| Crystal | Theory | Valence band offset Ev(Ca2Ta2O7) − Ev(SrBi2O4) [eV] | Conduction band offset Ec(Ca2Ta2O7) − Ec(SrBi2O4) [eV] |
|---|---|---|---|
| SrBi2O4(100) [C2/m] with a Ca2Ta2O7(110) [Fd-3m] overlayer | r²SCAN+rVV10 with HSE06 band edges | 0.75 | 0.93 |